Simulation summary

| compound | symmetry | case | method | calculated bandgap energy [eV] |
|---|---|---|---|---|
| InSnSe3 | P-31m | two-dimensional structure, 1L nanosheet | mBEEF | 1.30 |